DFT results

Crystal, System, Theory, Remark, O 1s binding energy relative to the average for oxygen in the defect-free film [eV]
reduced-density amorphous InGaZnO4 (ρ = 4.75 g cm⁻³), "O atom (neighbours Zn at 1.86 Å (which has 3 O), Zn at 1.90 Å (4 O), In at 2.16 Å (6 O); 2.95 Å from the defect) at an O vacancy holding one H (charge -1; as H on metal; the missing O was bonded to 1 In and 2 Ga; nearest metals Ga at 1.6 Å, Ga at 1.8 Å, In at 2.3 Å, Zn at 3.2 Å and Zn at 3.2 Å)", HSE06 ΔSCF on r²SCAN geometries, "not checked against measurements; a learned potential made the glass; metals trap two of the electrons, and in HSE06 such forms are almost never as stable as charge +1; without the cell's charged background, about 0.2 eV higher per unit of positive charge", -0.64